{"compound": "interstitial H in amorphous In-Ga-Zn oxide (In:Ga:Zn = 1:1:4)", "method": "HISS", "remark": "a learned potential made the glass; not checked against measurements; some of its traps are shallow in r2SCAN, and may ionise in a larger cell", "standard deviation among sites of the thermodynamic charge transition level (+1/-1) [eV]": 0.25, "standard deviation among sites of the charge-state transition level (+1/-1), after any energetically downhill hop in either charge state [eV]": 0.26}
{"compound": "F on O's site in amorphous InGaZnO4 of low density (4.75 g/cm³)", "method": "DD-PBE0", "remark": "a learned potential made the glass; not checked against measurements; some of its traps are shallow in r2SCAN, and may ionise in a larger cell", "standard deviation among sites of the thermodynamic charge transition level (+1/-1) [eV]": 0.26}
{"compound": "O vacancy in amorphous In–Zn–O with a cation ratio In:Zn of 2:1", "method": "DD-PBE0", "remark": "a learned potential made the glass; not checked against measurements; leaves out sites that trap nothing; some of its traps are shallow in r2SCAN, and may ionise in a larger cell", "standard deviation among sites of the thermodynamic charge transition level (+2/0) [eV]": 0.33, "standard deviation among sites of the charge-state transition level (+2/0), after any energetically downhill hop in either charge state [eV]": 0.32, "σ_sites of the +2/0 transition level, both charges at a single site [eV]": 0.37}
{"compound": "N_O defect in a-In-Ga-Zn-O with a cation ratio of In:Ga:Zn = 3:1:1", "method": "r2SCAN", "remark": "a learned potential made the glass; not checked against measurements, and a related check on crystals missed; a single hole may be bound too weakly", "standard deviation among sites of the thermodynamic charge transition level (+1/0) [eV]": 0.30, "standard deviation among sites of the thermodynamic charge transition level (0/-1) [eV]": 0.36, "site-to-site spread (1σ) in the (+1/0) defect level position above E_v [eV]": 0.27, "site-to-site spread (1σ) in the (0/-1) defect level position above E_v [eV]": 0.34}
{"compound": "V_O filled by two H in amorphous Ga-Zn-O, Ga:Zn = 1:2", "method": "HISS", "remark": "a learned potential made the glass; not checked against measurements", "standard deviation among sites of the thermodynamic charge transition level (+2/0) [eV]": 0.38, "standard deviation among sites of the charge-state transition level (+2/0), after any energetically downhill hop in either charge state [eV]": 0.37}
{"compound": "a-In-Zn-O (In:Zn = 1:3) containing an O_i defect", "method": "HISS", "remark": "a learned potential made the glass; not checked against measurements, and a related check on crystals missed", "standard deviation among sites of the thermodynamic charge transition level (0/-2) [eV]": 0.16, "site-to-site spread (1σ) in the (0/-2) defect level position above E_v [eV]": 0.18}
{"compound": "substitutional Cl on the O site in amorphous In-Ga-O (In:Ga = 3:1)", "method": "HISS", "remark": "a learned potential made the glass; not checked against measurements; some sites trap no further electrons; some of its traps are shallow in r2SCAN, and may ionise in a larger cell", "standard deviation among sites of the thermodynamic charge transition level (+1/-1) [eV]": 0.41}
{"compound": "a-In-Zn-O (In:Zn = 1:5) containing an H_i defect", "method": "r2SCAN", "remark": "a learned potential made the glass; not checked against measurements; the RPA puts such levels lower in energy", "width (standard deviation) of the distribution of (+1/-1) transition levels over sites (charge -1 limited to the hydride form) [eV]": 0.23}
{"compound": "an O vacancy in amorphous Ga-Zn oxide (Ga:Zn = 5:1)", "method": "r2SCAN", "remark": "a learned potential made the glass; not checked against measurements; the RPA puts such levels lower in energy", "standard deviation among sites of the thermodynamic charge transition level (+2/0) [eV]": 0.29, "standard deviation among sites of the charge-state transition level (+2/0), after any energetically downhill hop in either charge state [eV]": 0.30, "σ_sites of the +2/0 transition level, both charges at a single site [eV]": 0.29}
{"compound": "interstitial H in amorphous In-Ga-Zn-O with an In:Ga:Zn atomic ratio of 2:1:1", "method": "HISS", "remark": "a learned potential made the glass; not checked against measurements; some of its traps are shallow in r2SCAN, and may ionise in a larger cell", "standard deviation among sites of the thermodynamic charge transition level (+1/-1) [eV]": 0.30, "standard deviation among sites of the charge-state transition level (+1/-1), after any energetically downhill hop in either charge state [eV]": 0.29}
{"compound": "V_O filled by two H in amorphous In-Zn-O, In:Zn = 1:1", "method": "r2SCAN", "remark": "a learned potential made the glass; not checked against measurements; the RPA puts such levels lower in energy", "standard deviation among sites of the thermodynamic charge transition level (+2/0) [eV]": 0.28, "standard deviation among sites of the charge-state transition level (+2/0), after any energetically downhill hop in either charge state [eV]": 0.30}
{"compound": "an O vacancy holding two H in amorphous Ga-Zn oxide (Ga:Zn = 2:1)", "method": "HSE06", "remark": "a learned potential made the glass; not checked against measurements; the RPA puts such levels lower in energy", "standard deviation among sites of the thermodynamic charge transition level (+2/0) [eV]": 0.24, "standard deviation among sites of the charge-state transition level (+2/0), after any energetically downhill hop in either charge state [eV]": 0.32}
{"compound": "interstitial O in amorphous In-Ga-Zn-O with an In:Ga:Zn atomic ratio of 3:1:2", "method": "HSE06 (relaxed in HSE06)", "remark": "a learned potential made the glass; not checked against measurements, and a related check on crystals missed", "standard deviation among sites of the thermodynamic charge transition level (0/-2) [eV]": 0.16, "standard deviation among sites of the thermodynamic charge transition level (0/-1) [eV]": 0.30, "standard deviation among sites of the thermodynamic charge transition level (-1/-2) [eV]": 0.23, "site-to-site spread (1σ) in the (0/-2) defect level position above E_v [eV]": 0.17, "site-to-site spread (1σ) in the (0/-1) defect level position above E_v [eV]": 0.30, "site-to-site spread (1σ) in the (-1/-2) defect level position above E_v [eV]": 0.25}
{"compound": "a-In-Zn-O (In:Zn = 5:1) containing an H_i defect", "method": "HSE06 (relaxed in HSE06)", "remark": "a learned potential made the glass; not checked against measurements; the RPA puts such levels lower in energy", "width (standard deviation) of the distribution of (+1/-1) transition levels over sites (charge -1 limited to the hydride form) [eV]": 0.20}
{"compound": "N_O defect in a-In-Ga-Zn-O with a cation ratio of In:Ga:Zn = 4:2:3", "method": "HISS", "remark": "a learned potential made the glass; not checked against measurements, and a related check on crystals missed; a single hole may be bound too weakly", "standard deviation among sites of the thermodynamic charge transition level (+1/0) [eV]": 0.26, "standard deviation among sites of the thermodynamic charge transition level (0/-1) [eV]": 0.48, "site-to-site spread (1σ) in the (+1/0) defect level position above E_v [eV]": 0.26, "site-to-site spread (1σ) in the (0/-1) defect level position above E_v [eV]": 0.48}
{"compound": "interstitial H in amorphous In-Ga-Zn-O with an In:Ga:Zn atomic ratio of 1:3:2", "method": "r2SCAN", "remark": "a learned potential made the glass; not checked against measurements; the RPA puts such levels lower in energy; some of its traps are shallow in r2SCAN, and may ionise in a larger cell", "standard deviation among sites of the thermodynamic charge transition level (+1/-1) [eV]": 0.16, "standard deviation among sites of the charge-state transition level (+1/-1), after any energetically downhill hop in either charge state [eV]": 0.16}
{"compound": "interstitial H in amorphous In-Ga-Zn oxide (In:Ga:Zn = 2:3:1)", "method": "DD-PBE0", "remark": "a learned potential made the glass; not checked against measurements; some of its traps are shallow in r2SCAN, and may ionise in a larger cell", "standard deviation among sites of the thermodynamic charge transition level (+1/-1) [eV]": 0.28, "standard deviation among sites of the charge-state transition level (+1/-1), after any energetically downhill hop in either charge state [eV]": 0.27}
{"compound": "substitutional hydrogen on an oxygen site, H_O, in amorphous indium gallium zinc oxide (In:Ga:Zn = 5:1:3)", "method": "DD-PBE0", "remark": "a learned potential made the glass; not checked against measurements; leaves out sites that trap nothing; some of its traps are shallow in r2SCAN, and may ionise in a larger cell", "standard deviation among sites of the thermodynamic charge transition level (+1/-1) [eV]": 0.25, "standard deviation among sites of the charge-state transition level (+1/-1), after any energetically downhill hop in either charge state [eV]": 0.28}
{"compound": "F_O defect in a-In-Ga-Zn-O with a cation ratio of In:Ga:Zn = 5:1:6", "method": "HSE06 (relaxed in HSE06)", "remark": "a learned potential made the glass; not checked against measurements; some sites trap no further electrons; some of its traps are shallow in r2SCAN, and may ionise in a larger cell", "standard deviation among sites of the thermodynamic charge transition level (+1/-1) [eV]": 0.29}
{"compound": "interstitial hydrogen in amorphous Ga2O3", "method": "HSE06", "remark": "a learned potential made the glass; not checked against measurements; the RPA puts such levels lower in energy", "standard deviation among sites of the thermodynamic charge transition level (+1/-1) [eV]": 0.18, "standard deviation among sites of the charge-state transition level (+1/-1), after any energetically downhill hop in either charge state [eV]": 0.17, "width (standard deviation) of the distribution of (+1/-1) transition levels over sites (charge -1 limited to the hydride form) [eV]": 0.21}
{"compound": "N on O's site in amorphous In-Ga-Zn oxide (In:Ga:Zn = 3:2:1)", "method": "r2SCAN", "remark": "a learned potential made the glass; not checked against measurements, and a related check on crystals missed; a single hole may be bound too weakly", "standard deviation among sites of the thermodynamic charge transition level (+1/0) [eV]": 0.35, "standard deviation among sites of the thermodynamic charge transition level (0/-1) [eV]": 0.31, "site-to-site spread (1σ) in the (+1/0) defect level position above E_v [eV]": 0.33, "site-to-site spread (1σ) in the (0/-1) defect level position above E_v [eV]": 0.31}
{"compound": "interstitial H in amorphous In-Zn oxide (In:Zn = 1:2)", "method": "HISS", "remark": "a learned potential made the glass; not checked against measurements; some of its traps are shallow in r2SCAN, and may ionise in a larger cell", "standard deviation among sites of the thermodynamic charge transition level (+1/-1) [eV]": 0.22, "standard deviation among sites of the charge-state transition level (+1/-1), after any energetically downhill hop in either charge state [eV]": 0.22, "width (standard deviation) of the distribution of (+1/-1) transition levels over sites (charge -1 limited to the hydride form) [eV]": 0.20}
{"compound": "interstitial H in amorphous In-Ga-Zn-O with an In:Ga:Zn atomic ratio of 2:1:2", "method": "r2SCAN", "remark": "a learned potential made the glass; not checked against measurements; the RPA puts such levels lower in energy; some of its traps are shallow in r2SCAN, and may ionise in a larger cell", "standard deviation among sites of the thermodynamic charge transition level (+1/-1) [eV]": 0.22, "standard deviation among sites of the charge-state transition level (+1/-1), after any energetically downhill hop in either charge state [eV]": 0.21}
{"compound": "N on O's site in amorphous In2O3", "method": "DD-PBE0", "remark": "a learned potential made the glass; not checked against measurements, and a related check on crystals missed; a single hole may be bound too weakly", "standard deviation among sites of the thermodynamic charge transition level (+1/0) [eV]": 0.41, "standard deviation among sites of the thermodynamic charge transition level (0/-1) [eV]": 0.42, "site-to-site spread (1σ) in the (+1/0) defect level position above E_v [eV]": 0.43, "site-to-site spread (1σ) in the (0/-1) defect level position above E_v [eV]": 0.43}